Calculated properties

RPBE gives Ni2As (Cmc21, orthorhombic) (remark: +0.59 eV on another face) a difference in energy of adsorption (H minus S) at the GGA-RPBE level of 1.05 eV.